Simulation summary

Q: What does rev-vdW-DF2 give for iodine transfer to the surface (SiI4* → SiI3* + I*) on tetragonal MoSi2(112) with Si termination and an initial Si adatom density of 7.3 nm⁻² (in-plane cell area 1.24 nm²) (remark: the search may have missed a lower arrangement of the layer)?
A: The r(Si···I) of the scissile bond in the transition structure is 3.03 Å, the ν_imag of the transition state (magnitude, slab frozen) is 26 cm⁻¹, the total net Bader charge of the adsorbed species in the TS geometry is -0.51 e and the ΔE_ZPE‡ for the forward reaction is -0.03 eV.

Task: estimate the r2SCAN+rVV10 on rescaled PBEsol geometries result for the step along [1-11] on the (110) surface of columbium [Im-3m, No. 229] (unreconstructed, monatomic step, from vicinal (6 5 -1), terrace width 14.8 Å) (remark: such dipoles came out smaller than the few measured ones).
Answer: dipole moment per step-edge period μ_step (positive for a work function decrease) 0.324 D

Task: estimate the DFT (r2SCAN) result for As interstitial migration in cubic yttrium sesquioxide [Ia-3, No. 206] (path: the lowest for long-range travel, charge -1) (remark: a rival form or path lies close; it may have changed its form; not checked against measurements).
Answer: migration energy E_m at ΔV/V_0 = +1.5% (hydrostatic) 1.157 eV

Q: What does LAK on r2SCAN geometries give for an O atom (bonded to 4 In; 3.28 Å from the defect) at an O vacancy holding one H (charge -1; as H on metal; the missing O was bonded to 3 In; nearest metals In at 2.1 Å, In at 2.2 Å, In at 2.4 Å, Ga at 2.9 Å and In at 3.5 Å) in amorphous phase of In-Ga-Zn-O with 10:1:1 cation stoichiometry (remark: such values missed their lab check; a learned potential made the glass; it may ionize in a larger cell; metals trap two of the electrons, and in HSE06 such forms are almost never as stable as charge +1; includes a lasting rearrangement of the glass)?
A: The nuclear quadrupole coupling constant C_Q of ¹⁷O is 2.90 MHz.